Simulation summary

Pb2Cd2S3Te(010) slab in Cm, 10.2 Å film; r2SCAN+SOC (remark: doubtful: it includes the strain energy of another functional's geometry); surface energy per unit area 0.3 J/m2
CdCo2F6(10-10) slab in P-31m, 9.0 Å film; HSE06; net spin moment 0.7 μB/atom
AsP in P21/m; MACE-MPA-0 (machine-learned potential) (remark: doubtful: it includes the strain energy of another functional's geometry); formation energy from the elements 0.0 eV/atom
ScIr2Ga4 in R-3m; r²SCAN; a 4.320 angstrom; length of lattice vector c 20.82 angstrom
LaY11Ta4O28 in C2/m; HSE06; a 18.27 angstrom; b-axis lattice constant 7.434 angstrom; length of lattice vector c 10.49 angstrom
HfTi2Al4 in I4/mmm, Pb-on-Al substitution, 1 in 16; HSE06; electronic DOS in a window of about ±0.4 eV centered on the Fermi energy 0.490 states/eV per atom
La4GeAs2 in I-42d, In substituting for Ge, 1 in 4; r²SCAN; a 9.342 angstrom; length of lattice vector c 9.295 angstrom; average distance from the dopant site to its 8 nearest neighbors 3.317 angstrom; volume change per atom 1.473 %
Ti2Rh in I4/mmm, Nb substituting for Ti, 2.78% Nb; HSE06; electronic DOS in a window of about ±0.4 eV centered on the Fermi energy 0.342 states/eV per atom
PbCdSTe(11-20) slab in R3m, 4.2 Å film; PET-OMat-S (machine-learned potential); surface energy per unit area 0.1 J/m2
CaPt3P in I4mm, neutral vacancy on the P sublattice, 25-atom cell, from the pure elements; r2SCAN+SOC (remark: doubtful: it includes the strain energy of another functional's geometry); defect formation energy 2.7 eV
In2GaAlP4 in P3m1, neutral Al on the In site (site 1 of 2), 32-atom cell, from the pure elements; PET-OMAD-S (machine-learned potential); defect formation energy -0.8 eV
TiMoAuAl in Pmmm; HSE06; electronic DOS in a window of about ±0.4 eV centered on the Fermi energy 0.431 states/eV per atom